Computed values

Within PBEsol at r2SCAN's lattice, N_Si in beta-N4Si3 (charge +2, Cs symmetry, local vibrational mode: the 2nd highest of 4) (remark: may lie within the host's longitudinal optical band) is found to have an ω_harm of 1152 cm-1.
A loss peak (mostly the Ge-H stretch of GeH2 bonded to two Si; the lower in wavenumber of 2 such) in the infrared difference spectrum (after less before, reacting groups only, field normal to the surface, 20 cm-1 line width) of the step Cl* + H* → HCl(g) (with both atoms from the first of two neighbouring top atoms that aren't dimerised (SiH-Cl and GeH-H); each site atom also has an outer H) on Si(001)-(2×1) slab with the remaining surface sites passivated by hydrogen (2.4 nm² supercell) was studied in r2SCAN+rVV10 (remark: the product may have lower forms), where its harmonic vibrational wavenumber ν̃ equals 2085 cm-1.
Within rev-vdW-DF2, the band of the bend of OH bonded to Hf and Si (one mode per cell) at the reacting site after the step O-H* + HfCl4 → O-HfCl3* + HCl on a-SiO2 (4.1 OH/nm²) (1.5 nm² supercell) (remark: such values missed their lab check in r2SCAN+rVV10; one small patch, and a learned potential made the glass; the product may have lower forms) is found to have a harmonic vibrational wavenumber ν̃ of 1188 cm-1.
Within HSE06 at r2SCAN's lattice, Ti on Hf's site next to interstitial N in monoclinic HfO2 (P21/c) (charge +3, C1 symmetry, local vibrational mode: the 2nd highest of 2) (remark: its lab check passed, but had no case like this; the structure may be metastable in r2SCAN; may lie within the host's longitudinal optical band) is found to have a harmonic vibrational frequency (96-site supercell) of 947 cm-1.